Computed values

With HSE06, we obtain for a neutral silver vacancy (VAg) in Au3Ag2 (P4/m) (30-atom simulation cell) a mean density of states in a window of roughly ±0.4 eV centred on EF of 0.225 states/eV per atom. With HSE06, we obtain for MgCo6AsP3 (P-6m2) a mean density of states in a window of roughly ±0.4 eV centred on EF of 0.403 states/eV per atom. With r²SCAN, we obtain for niobium replacing molybdenum (NbMo) in MoCu (P4/mmm) (1 out of 16) a mean density of states in a window of roughly ±0.4 eV centred on EF of 0.675 states/eV per atom. Calculations on C substituting for B in MoB3 (R-3m) (1 in 24) with r2SCAN+D3(BJ) yield a mean density of states in a window of roughly ±0.4 eV centred on EF of 0.150 states/eV per atom. With LDA (VWN), we obtain for a neutral gold-on-indium antisite defect (AuIn) in AuCu4In (F-43m) (24-atom simulation cell) a mean density of states in a window of roughly ±0.4 eV centred on EF of 0.334 states/eV per atom. Calculations on a neutral native gold interstitial (Au_i) in La3Au3Zn8 (P-1) (28-atom simulation cell) with PBEsol yield a mean density of states in a window of roughly ±0.4 eV centred on EF of 0.492 states/eV per atom. Calculations on Pb substituting for Pt in Pt (Fm-3m) (1 in 27) with HSE06 yield a mean density of states in a window of roughly ±0.4 eV centred on EF of 1.095 states/eV per atom. Calculations on a neutral Se-on-Zr antisite in WC-type ZrSe (P-6m2) (54-atom cell) with r2SCAN+rVV10 yield a mean density of states in a window of roughly ±0.4 eV centred on EF of 0.247 states/eV per atom. Calculations on Ge substituting for Pd in PdTe2 (P-3m1) (1 in 9) with MS-PBEl (remark: doubtful) yield a mean density of states in a window of roughly ±0.4 eV centred on EF of 0.443 states/eV per atom. With r²SCAN, we obtain for cadmium replacing silver (CdAg) in Pd5AgP (P4/mmm) (1 out of 4) a mean density of states in a window of roughly ±0.4 eV centred on EF of 0.456 states/eV per atom. Calculations on Ba4LaSn3O12 (Im-3m) with optPBE-vdW yield a mean density of states in a window of roughly ±0.4 eV centred on EF of 0.619 states/eV per atom. Calculations on a neutral lanthanum vacancy (VLa) in LaPd7 (Fm-3m) (32-atom simulation cell) with PBEsol (remark: doubtful) yield a mean density of states in a window of roughly ±0.4 eV centred on EF of 1.198 states/eV per atom. Calculations on Y5SbSe4 (C2/m) with r2SCAN+SOC yield a mean density of states in a window of roughly ±0.4 eV centred on EF of 0.473 states/eV per atom. With r²SCAN, we obtain for yttrium replacing tin (YSn) in alpha-SnO (P4/nmm) (1 out of 16) a mean density of states in a window of roughly ±0.4 eV centred on EF of 0.109 states/eV per atom. Calculations on Zr7SnNb2C4N6 (P1) (pair in the close arrangement) with SG4 yield a mean density of states in a window of roughly ±0.4 eV centred on EF of 0.276 states/eV per atom. With GAM, we obtain for sulfur replacing selenium (SSe) in Sc5CSe4 (I4/m) (1 out of 12) a mean density of states in a window of roughly ±0.4 eV centred on EF of 0.481 states/eV per atom. Calculations on CrZn7Ir (Imm2) with MGGAC yield a mean density of states in a window of roughly ±0.4 eV centred on EF of 0.353 states/eV per atom, a spin polarization near the Fermi level of 2.65 % and a maximum spin magnetic moment on a single atom of 3.582 μB. With PBEsol, we obtain for VCo2Ge (I4/mmm) a mean density of states in a window of roughly ±0.4 eV centred on EF of 1.110 states/eV per atom, a spin polarization near the Fermi level of 10.84 %, a Hill shear modulus of 62.49 GPa, a polycrystalline Young's modulus (Hill) of 171.4 GPa, a C11 of 355.8 GPa and a C12 of 98.90 GPa. With SCAN+rVV10, we obtain for TiTa6W (Pm-3) a mean density of states in a window of roughly ±0.4 eV centred on EF of 0.972 states/eV per atom. Calculations on a neutral rhodium vacancy (VRh) (next to 3 Ga and 5 Sc) in Sc2Rh3Ga (P-3m1) (36-atom simulation cell) with r2SCAN+SOC yield a mean density of states in a window of roughly ±0.4 eV centred on EF of 0.332 states/eV per atom. With HSE06, we obtain for rhodium replacing niobium (RhNb) in NbO (Pm-3m) (16.7% Rh-doped) a mean density of states in a window of roughly ±0.4 eV centred on EF of 0.158 states/eV per atom. With rMS-RPBEl, we obtain for Rh5Si3 (Pbam) a mean density of states in a window of roughly ±0.4 eV centred on EF of 0.456 states/eV per atom. Calculations on Ag substituting for Au (next to 2 Si) in Ba2Au3Si (Pmm2) (1 in 12) with r2SCAN+rVV10+SOC yield a mean density of states in a window of roughly ±0.4 eV centred on EF of 0.527 states/eV per atom. With r²SCAN, we obtain for tin replacing niobium (SnNb) in ZrNbMoIr (F-43m) (12.5% Sn-doped) a mean density of states in a window of roughly ±0.4 eV centred on EF of 0.312 states/eV per atom. With vdW-DF-cx, we obtain for the neutral oxygen interstitial (O_i) in SrNi4SbAs2 (P4/mmm) (32-atom simulation cell) a mean density of states in a window of roughly ±0.4 eV centred on EF of 0.718 states/eV per atom. Calculations on nitrogen replacing sulfur (N_S) (site 6 of 8) in Mo2VReS8 (Cm) (1 out of 16) with rVV10 yield a mean density of states in a window of roughly ±0.4 eV centred on EF of 0.330 states/eV per atom. Calculations on a neutral tungsten-on-cobalt antisite defect (WCo) (next to 8 Co, 2 Nb, 1 Ta and 1 W) in TaNbWCo9 (Amm2) (24-atom simulation cell) with HSE06 yield a mean density of states in a window of roughly ±0.4 eV centred on EF of 0.439 states/eV per atom. Calculations on yttrium replacing vanadium (Y_V) (site 1 of 3) in Ba5V5O14 (P-3m1) (1 out of 5) with LDA yield a mean density of states in a window of roughly ±0.4 eV centred on EF of 0.300 states/eV per atom, a spin polarization near the Fermi level of 64.33 %, a total spin magnetic moment of the cell of 4.991 μB and a maximum spin magnetic moment on a single atom of 1.673 μB. With HSE06, we obtain for Nb substituting for Hf (13-fold site) in Hf6RhSn2 (P-62m) (1 in 18) a mean density of states in a window of roughly ±0.4 eV centred on EF of 0.555 states/eV per atom. Calculations on TiV5W2 (I4/mmm) with HSE06 yield a mean density of states in a window of roughly ±0.4 eV centred on EF of 1.064 states/eV per atom. With HSE12s, we obtain for a neutral palladium vacancy (VPd) (site 1 of 3) in RuPd5GeSi2 (Amm2) (36-atom simulation cell) a mean density of states in a window of roughly ±0.4 eV centred on EF of 0.338 states/eV per atom. Calculations on magnesium replacing mercury (MgHg) in RhHg2 (P4/mmm) (1 out of 16) with PBEsol yield a mean density of states in a window of roughly ±0.4 eV centred on EF of 0.413 states/eV per atom.